crystal  system  method  mag. moment on the TiF (atomic spheres, 10.15 fs) [μ_B]  mag. moment on the TiF (atomic spheres, 21.66 fs) [μ_B]  mag. moment on the TiF (atomic spheres, 34.67 fs) [μ_B]  mag. moment on the TiF (atomic spheres, 50.7 fs) [μ_B]  mag. moment on the TiF (atomic spheres, 70.35 fs) [μ_B]  mag. moment on the TiF (atomic spheres, 95.61 fs) [μ_B]
initially bare TiN(100), then modified (added F: 5.6 per nm²)  recoil ejection of TiF from the surface, kick along the outward normal to the group TiF as a whole, which has 5 Ti-N bonds to the surface and whose Ti lies 1.79 Å below the highest atom, 0.71 nm² cell at 0 K, one trajectory after a recoil of 8.993 eV  r²SCAN molecular dynamics  0.00  0.72  1.22  1.57  1.78  1.85